First-principles data

Cu4Te5S in Pmmn, element: Cu by r2SCAN, harmonic => root-mean-square displacement of Cu along one axis at 298 K by r2SCAN 0.145 Å